We ran r2SCAN+rVV10 on CaCu5-type Ir$_{5}$Th and found that its density is 18.92 g/cm³, its energy above competing phases is 40 meV/atom, its cohesive energy is 7.84 eV/atom and its states at Fermi level is 0.99 per eV per atom. We ran r2SCAN+rVV10 on PbLi$_{2}$Cl$_{6}$ (space group C2/m, monoclinic) and found that its density is 3.49 g/cm³, its energy above competing phases is 21 meV/atom and its cohesive energy is 3.04 eV/atom. We ran PBE on Sc2Ru (space group I4/mmm) and found that its density is 5.29 g/cm³, its cohesive energy is 5.47 eV/atom and its states at Fermi level is 0.22 per eV per atom. We ran r2SCAN+rVV10 on TcTlO$_{4}$Cl$_{2}$ (space group Fmm2, orthorhombic) and found that its density is 4.21 g/cm³ and its cohesive energy is 4.03 eV/atom. We ran vdW-DF3-opt2 on BiBaO$_{2}$I (space group Cmcm, orthorhombic) and found that its density is 6.74 g/cm³ and its energy above competing phases is -83 meV/atom. When Hf$_{2}$N$_{2}$Po (space group P$\bar{3}$m1, trigonal) is calculated with PBEsol, the density is 11.83 g/cm³ and the states at Fermi level is 0.19 per eV per atom. When Ir$_{2}$LaSi$_{2}$ (space group I4/mmm, tetragonal) is calculated with r²SCAN, the density is 10.90 g/cm³, the energy above competing phases is -89 meV/atom, the cohesive energy is 6.63 eV/atom and the states at Fermi level is 0.31 per eV per atom. We ran r²SCAN on GaIr$_{2}$Ba$_{3}$ (space group Cm, monoclinic) and found that its density is 6.49 g/cm³ and its cohesive energy is 4.27 eV/atom. When ZnCu$_{2}$Pt$_{3}$ (space group Immm, orthorhombic) is calculated with r²SCAN, the density is 15.74 g/cm³, the energy above competing phases is 7 meV/atom, the cohesive energy is 4.72 eV/atom and the states at Fermi level is 0.38 per eV per atom. When Na$_{3}$LiC$_{2}$O$_{6}$ (space group C2/m, monoclinic) is calculated with r²SCAN, the density is 2.62 g/cm³, the energy above competing phases is 16 meV/atom and the cohesive energy is 4.98 eV/atom. We ran r²SCAN on DyCaSi$_{2}$ (space group Pmmn, orthorhombic) and found that its density is 4.78 g/cm³, its energy above competing phases is 6 meV/atom and its states at Fermi level is 0.37 per eV per atom. We ran r²SCAN on Pt$_{3}$Ba$_{8}$P$_{3}$ (space group R3, rhombohedral) and found that its density is 6.43 g/cm³, its energy above competing phases is 23 meV/atom, its cohesive energy is 4.14 eV/atom and its states at Fermi level is 0.59 per eV per atom. When Ir$_{2}$GeSi (space group Pmc2$_{1}$, orthorhombic) is calculated with r²SCAN, the density is 13.49 g/cm³, the energy above competing phases is 44 meV/atom, the cohesive energy is 6.19 eV/atom and the states at Fermi level is 0.51 per eV per atom. When LuPS$_{4}$ (space group P$\bar{1}$, triclinic) is calculated with r2SCAN+rVV10, the density is 4.03 g/cm³, the energy above competing phases is -70 meV/atom and the cohesive energy is 4.57 eV/atom. When wolframite-type NbScO$_{4}$ (space group P2/c, monoclinic) is calculated with r²SCAN, the density is 4.80 g/cm³, the energy above competing phases is -54 meV/atom and the cohesive energy is 7.00 eV/atom. When Zn$_{2}$CuPd (space group Pmmn, orthorhombic) is calculated with r²SCAN, the density is 9.40 g/cm³, the energy above competing phases is 21 meV/atom, the cohesive energy is 3.07 eV/atom and the states at Fermi level is 0.31 per eV per atom. Measurements on SnZrTe (P4/nmm) find a density of 7.826 g/cm³ (tetragonal, calculated from X-ray cell). We ran r²SCAN on SnZrTe (space group P4/nmm, tetragonal) and found that its density is 7.61 g/cm³, its energy above competing phases is -31 meV/atom, its cohesive energy is 4.52 eV/atom and its states at Fermi level is 0.22 per eV per atom. We ran r²SCAN on SrIrGa (space group P4/nmm) and found that its density is 8.55 g/cm³, its energy above competing phases is 78 meV/atom, its cohesive energy is 4.45 eV/atom and its states at Fermi level is 0.53 per eV per atom. When InK$_{2}$O (space group P$\bar{3}$m1, trigonal) is calculated with optB86b-vdW, the density is 3.81 g/cm³, the energy above competing phases is 63 meV/atom and the states at Fermi level is 0.11 per eV per atom. We ran r²SCAN on RhPdTe$_{2}$ (space group Pmma, orthorhombic) and found that its density is 9.20 g/cm³, its cohesive energy is 3.87 eV/atom and its states at Fermi level is 0.692 per eV per atom. We ran r2SCAN+rVV10 on PaN$_{2}$ (space group Fm$\bar{3}$m, cubic) and found that its density is 10.86 g/cm³, its energy above competing phases is 277 meV/atom, its cohesive energy is 6.97 eV/atom and its states at Fermi level is 0.70 per eV per atom. We ran r2SCAN+rVV10 on Zr2Te2IBr (space group Pmn21) and found that its density is 5.78 g/cm³, its energy above competing phases is 53 meV/atom, its cohesive energy is 4.47 eV/atom and its states at Fermi level is 0.41 per eV per atom. We ran PBE on RuPa (space group Pm$\bar{3}$m, cubic) and found that its density is 13.78 g/cm³, its energy above competing phases is 251 meV/atom, its cohesive energy is 7.19 eV/atom and its states at Fermi level is 1.69 per eV per atom. We ran PBEsol on BiCaO$_{2}$Br (space group Cmmm, orthorhombic) and found that its density is 6.17 g/cm³.